According to LDA+SOC, the (100) surface of Mn5Co (Cmmm) (3.5 Å film) (remark: doubtful: it includes the strain energy of another functional's geometry) has a specific surface energy of 4.28 J/m². At the r2SCAN meta-GGA level, the (110) surface of Ti3Ni2 (P4/mmm) (6.3 Å film) shows a specific surface energy of 1.85 J/m². According to PET-OMat-S (machine-learned potential), the (0 1 0) surface plane of Ni5Pt6Co (Cmmm) (film thickness 5.7 Å) has a specific surface energy of 2.13 J/m². At the r2SCAN meta-GGA level, the (0 0 1) surface plane of Y2LaMg2 (Cmcm) (film thickness 11.0 Å) shows a specific surface energy of 0.93 J/m². According to PET-OMAD-S (machine-learned potential), the (11-20) surface plane of CuGePSe (R3m) (film thickness 9.6 Å) has a specific surface energy of 0.58 J/m². At the DFT-LDA level, the (1 1 1) surface plane of Tl2PdCl6 (Fm-3m) (film thickness 11.2 Å) (remark: doubtful: it includes the strain energy of another functional's geometry) shows a specific surface energy of 0.12 J/m². According to PET-MAD-S 1.6 (machine-learned potential), the (101) surface of RhCu4Zn5 (P4/mmm) (8.7 Å film) has a specific surface energy of 1.74 J/m². According to HISS, the (1 1 0) surface plane of Bi2In3Ca (C2/c) (film thickness 11.2 Å) (remark: doubtful: it includes the strain energy of another functional's geometry) has a specific surface energy of 0.24 J/m². At the r2SCAN meta-GGA level, the (110) surface of HfZrAg2 (P4mm) (4.8 Å film) shows a specific surface energy of 1.62 J/m². At the HSE06 hybrid DFT level, the (0 0 1) surface plane of WBaO4 (P21/m) (film thickness 21.8 Å) shows a specific surface energy of 0.37 J/m². According to HSE12s, the (11-20) surface plane of ZrHf2N2 (R3m) (film thickness 8.0 Å) (remark: doubtful: it includes the strain energy of another functional's geometry) has a specific surface energy of 2.38 J/m². According to r2SCAN meta-GGA, the (111) surface of Y3Al (Pm-3m) (8.2 Å film) has a specific surface energy of 1.06 J/m². At the r2SCAN+rVV10 level, the (010) surface of Ag2CdSiS3Se (Cm) (3.9 Å film) shows a specific surface energy of 0.54 J/m². At the r2SCAN+rVV10 level, the (101) surface of VWGe4 (P4/mmm) (9.1 Å film) (remark: doubtful: it includes the strain energy of another functional's geometry) shows a specific surface energy of 1.91 J/m². According to r2SCAN+D3(BJ), the (10-10) surface of Sc4RhCu2Ga (R-3m) (6.6 Å film) has a specific surface energy of 1.91 J/m². According to r2SCAN meta-GGA, the (101) surface of Sn4SbAs2 (I-42m) (10.5 Å film) has a specific surface energy of 0.46 J/m². At the MACE-MPA-0 (machine-learned potential) level, the (11-20) surface of MgZrO3 (R-3) (10.7 Å film) shows a specific surface energy of 1.30 J/m². At the vdW-DF-C09 level, the (1 1 0) surface plane of Zn4YSr3 (P4/mmm) (film thickness 10.6 Å) (remark: doubtful: it includes the strain energy of another functional's geometry) shows a specific surface energy of 1.08 J/m². At the BLYP level, the (11-20) surface plane of MoZr2HfC4 (R3m) (film thickness 4.8 Å) (remark: doubtful: it includes the strain energy of another functional's geometry) shows a specific surface energy of 2.72 J/m². According to BLYP, the (1 1 0) surface plane of Cu4Co3 (Imm2) (film thickness 10.1 Å) (remark: doubtful: it includes the strain energy of another functional's geometry) has a specific surface energy of 1.34 J/m². At the HSE12s level, the (1 1 0) surface plane of CsCl-type TcV (film thickness 4.2 Å) (remark: doubtful: it includes the strain energy of another functional's geometry) shows a specific surface energy of 3.35 J/m². According to WC, the (100) surface of Cu2InAlTe4 (I-42m) (6.1 Å film) (remark: doubtful: it includes the strain energy of another functional's geometry) has a specific surface energy of 0.56 J/m². According to r2SCAN meta-GGA, the (1 0 0) surface plane of beta-MoGe2 (I4/mmm) (film thickness 8.2 Å) has a specific surface energy of 2.06 J/m². At the GGA-PBEsol level, the (0 0 1) surface plane of GaTi3 (Pmmn) (film thickness 10.2 Å) shows a specific surface energy of 1.97 J/m². At the MACE-MPA-0+D3(BJ) (machine-learned potential) level, the (1 0 0) surface plane of Sr2BaO3 (Immm) (film thickness 7.4 Å) shows a specific surface energy of 1.14 J/m². At the r2SCAN+D3(BJ) level, the (1 0 0) surface plane of VO (P4/nmm) (film thickness 12.6 Å) shows a specific surface energy of 1.14 J/m². At the PBEsol+SOC level, the (0001) surface plane of CuPd3 (P63/mmc) (film thickness 6.7 Å) shows a specific surface energy of 1.62 J/m². According to GAM, the (101) surface of Mg2Sc2Ir4B (I4/mmm) (9.4 Å film) (remark: doubtful: it includes the strain energy of another functional's geometry) has a specific surface energy of 1.61 J/m². At the MACE-MPA-0 (machine-learned potential) level, the (1 1 0) surface plane of Pd3Pt5 (P4/mmm) (film thickness 5.9 Å) shows a specific surface energy of 1.84 J/m². According to HSE06 hybrid DFT, the (0 1 0) surface plane of Mg6S5Se (C2/m) (film thickness 5.5 Å) has a specific surface energy of 1.16 J/m². According to BEEF-vdW, the (1 0 0) surface plane of Zn2AuLaSi (Imm2) (film thickness 12.7 Å) (remark: doubtful: it includes the strain energy of another functional's geometry) has a specific surface energy of 1.13 J/m². At the PET-OMat-S (machine-learned potential) level, the (1 0 0) surface plane of CsO2Cl (Cmcm) (film thickness 12.9 Å) shows a specific surface energy of 0.16 J/m².